According to r2SCAN+rVV10, dibromogermane (C2/m) (on the lattice of GeH2Cl2) has a computed band gap of 2.72 eV. At the r2SCAN level, CdAs2 (Pna21) (remark: doubtful) shows a hole mass (harmonic mean over directions) of 0.607 m_e. As measured, CdAs2 (tetragonal, I4122) has a hole mass of 0.094 m_e (single crystal, longitudinal, cyclotron resonance). According to PBEsol, Co2PtPd (Pmmm) has a density of 13.60 g/cm³, a mean distance to the nearest neighbour of 2.614 Å, a lattice constant a of 2.642 Å, a lattice constant b of 3.667 Å, a lattice constant c of 5.285 Å and a mean distance from the Pd site to its 12 nearest neighbours of 2.630 Å. At the PBEsol level, V8CrMo3 (C2/m) (+1.5% biaxial strain in the (100) plane, other dimensions held) shows a density of states within about 0.4 eV of the Fermi level of 1.207 states/eV per atom, an energy relative to the unstrained cell of 9.320 meV/atom and a mean in-plane stress, positive in tension of 6.940 GPa. According to PBEsol, SbAl2NAs2 (Imm2) (on the lattice of SbGa2NAs2) has a computed band gap of 0.00 eV. According to PET-OMAD-S (machine-learned potential), Sr2Zn3Al5 (P-4m2) (+3% biaxial strain in the (110) plane, other dimensions held) has an energy relative to the unstrained cell of 14.03 meV/atom and a mean in-plane stress, positive in tension of 3.404 GPa. At the MACE-MPA-0 (machine-learned potential) level, NaLuTe2 (P6_3/mmc) shows a formation energy of -1.29 eV/atom. At the PBEsol+D3(BJ) level, silicon carbide (P3m1) (+2% uniaxial strain along [1-100], other dimensions held) shows an electron effective mass of 0.35 m_e. As measured, unstrained SiC (phase not stated) has an electron mass of 0.6 m_e (mean value).